Computed values

When Mo(CO)3* → Mo(CO)2* + CO* on Si-terminated tetragonal MoSi2(112) is calculated with harmonic transition-state theory on optB88-vdW//rev-vdW-DF2 (remark: the same calculation in rev-vdW-DF2 missed its lab check on barriers), the log10 kf(200 °C) in s⁻¹ is 5.0, the log10 kf(300 °C) in s⁻¹ is 6.3, the log10 kf(400 °C) in s⁻¹ is 7.3 and the 300 °C reverse rate constant per site at unit coverages, log10(k/s⁻¹) is 10.5.
We ran r²SCAN on the carbon-zirconium pair (C_Si–Zr_Si) in α-quartz silicon dioxide (P3221) (charge 0, C1 symmetry, atom: the defect's C, with 4 O as neighbours) (remark: the structure may be metastable in r2SCAN) and found that its on-site force constant along the stiffest axis (all other atoms fixed) is 43.8 eV/Å², its second-largest eigenvalue of the single-atom Hessian (all other atoms frozen) is 40.6 eV/Å² and its lowest eigenvalue of the single-atom Hessian (all other atoms frozen) is 36.9 eV/Å².
When the gas-phase dissociation InH3(PMe3)⁻ (in loosely held pieces) → InH3⁻ + PMe3 is calculated with ωB97M-V//ωB97X-D3(BJ) (remark: not checked against measurements; the ion is at best metastable; a dipole-bound anion wouldn't show in this basis), the reaction energy for dissociation at 0 K is 0.26 eV.
We ran r2SCAN+rVV10 on tricarbonyl(cycloheptatriene)molybdenum adsorbed on a full inhibitor layer of butanethiol (bound by BuSH → C4H9S* + ½ H2; 5.6 per nm²), less one molecule per cell, on bare TiN(100) slab (slab cell with a surface area of 1.78 nm²) (remark: the reference layer relaxed to a lower form) and found that its shortest H(molecule)–H(inhibitor) distance is 2.17 Å, its z(Mo, precursor) − z(top heavy atom, undisturbed layer) is 2.8 Å and its net Bader charge on the adsorbed molecule is 0.00 e.